Simulation summary

| crystal | space group | functional | result |
|---|---|---|---|
| WO2Se | P4/mmm | PET-OMat-S (machine-learned potential) | bulk modulus B0 150 GPa |
| ordered Sn0.5Si1.5GeC | Cmm2 | SCAN | calculated bandgap 0.00 eV |